- thermal atomic layer deposition of rhodium from [Rh(C$_{2}$H$_{4}$)$_{2}$(acac)] and Si$_{2}$H$_{6}$ on the Rh(211) surface, doses: 10 Pa for 2 s then 100 Pa for 10 s, with 5 s purges, acac: acetylacetonate: a mean-field microkinetic model on RPBE//rev-vdW-DF2 (worse than guessing on published processes) (remark: this model missed its lab check; every site acts as a step edge in the model; the model has no sink for the precursor's carbon, so any that stays limits growth; saturation is unsure, as dense layers rebuild the surface; no growth of Rh, with solid RhSi favoured; that may be false, as this functional puts deposition too far uphill; not yet steady) net Rh growth per cycle (100 °C) 0.0068 atoms/nm², net Rh growth per cycle (200 °C) 0.013 atoms/nm², net Rh growth per cycle (300 °C) 0.00 atoms/nm², net Rh growth per cycle (400 °C) 0.00 atoms/nm²
- Os in P6$_{3}$/mmc, free-standing [10$\bar{1}$0] NW (diameter 1.16 nm), 36-atom repeat unit, axial transport at 300 K: r2SCAN (remark: not checked against measurements; magnetic here, unlike the bulk, perhaps spuriously; functionals differ widely on its moments) ballistic conductance (Fermi level shifted by -0.2 eV) 7.48 G₀, ballistic conductance (Fermi level shifted by -0.1 eV) 6.17 G₀, ballistic conductance (Fermi level shifted by +0.1 eV) 7.74 G₀, ballistic conductance (Fermi level shifted by +0.2 eV) 7.25 G₀
- the aqueous cleavage of the P-F bond of [PH(O)2-F]⁻ by OH⁻, 3 further explicit waters, etchant at 1 mol/L, direct path with no adduct: ωB97M-V/SMD//B3LYP-D4 (remark: this method missed its lab check; continuum solvation is poor at so high a charge) Gibbs energy of the reactant complex relative to the separated reactants (25 °C) 28.9 kJ/mol, Gibbs energy of the transition state relative to the separated reactants (P-O forms and P-F breaks, 25 °C) 81.5 kJ/mol, Gibbs energy of the product complex relative to the separated reactants (25 °C) -39.6 kJ/mol
- α-cristobalite SiO$_{2}$(101) surface with a single-silanol density of 4.9 nm⁻², reaction O-H* + SiH3(NSi2H6) → O-SiH3* + disilazane (first ligand exchange), slab model with a 1.63 nm² lateral cell: ωB97M-V//r2SCAN+rVV10 with a CCSD(T) cluster correction (remark: r2SCAN+rVV10 missed its lab check on barriers) activation barrier (from the adsorbed state) 0.86 eV, transition-state energy (relative to the separated reactants) 0.34 eV, reverse barrier (from the adsorbed products) 1.31 eV, overall barrier (largest rise from any state to a later one, desorption included) 0.86 eV